DFT results

tetragonal lanthanum copper oxyselenide in P4/nmm, ε_biax = -1.5% in the (110) plane, all other strains zero by PBEsol → avg. NN distance r_NN 2.405 Å, minimum first-shell coordination distance d_min of Se 2.466 Å, longest Se–neighbour distance in the first coordination sphere 2.466 Å
rhombohedral MgLi2SiGe2 in R3m by PET-OMat-S (machine-learned potential) → Hill shear modulus 23.18 GPa, Hill-averaged Young's modulus 59.25 GPa, elastic constant C11 73.00 GPa, elastic constant C12 36.68 GPa, elastic constant C13 21.91 GPa, elastic constant C33 93.97 GPa
rhombohedral AlGaO3 in R32, +4.5% [11-20]/[1-100] shear strain by PBEsol (remark: doubtful) → hole conductivity effective mass (directional harmonic mean) 1.637 m_0
trigonal Co2CCl2 in P-3m1 by LDA → mean atomic volume 12.7 A^3/atom
rhombohedral ZnSiSe3 in R3c by PBE → ρ 5.226 g/cm3, avg. NN distance r_NN 2.450 Å, cell parameter a 6.466 Å, lattice parameter c 17.40 Å, average distance from the Se site to its 4 nearest neighbors 2.593 Å
tetragonal TiZrCa2O6 in P4/mmm by HSE06 → calculated minimum vertical band gap 4.051 eV
rhombohedral TiMg2SiO6 in R3, -1.2% uniaxial deformation along [0001] by rigid-ion Morse (force field) → strain energy per atom 1.225 meV atom⁻¹, axial stress under uniaxial loading (tensile positive) -3.320 GPa
Co3Pd in Imm2, spins ferromagnetic by PBEsol → total magnetic moment per atom 1.36 μB/atom
TiSi in F-43m by PBEsol → mean atomic volume 23.4 A^3/atom
tetragonal aluminium tantalate in P-4m2 by GW (G0W0@PBEsol) → calculated minimum vertical band gap 4.813 eV
TaNbC in P3m1, +3% biaxial strain in the (10-10) plane by RPBE → strain energy per atom 32.50 meV atom⁻¹, mean biaxial stress (tension positive) 11.41 GPa
In4AlP5 in R3m, +1% uniaxial strain along [0001] by GFN1-xTB (tight binding) → strain energy per atom 0.740 meV atom⁻¹, axial stress under uniaxial loading (tensile positive) 0.933 GPa